{"formula": "Bi4SSe3Te2", "sg": "Pm, monoclinic", "xc": "DFT-LDA", "remark": "doubtful: it includes the strain energy of another functional's geometry", "energy relative to the composition-weighted average of Bi2Se2Te and Bi2S2Te in their R-3m forms [meV/atom]": 0.532}